Calculated properties

In adatom on free-standing monolayer 2H-MoS2 by HSE06 (remark: such sites, shapes and spins missed their lab check) => perpendicular height of the In atom above the sheet's outermost atomic plane for q = 0 2.26 Å, QB(In) at q = 0 0.74 e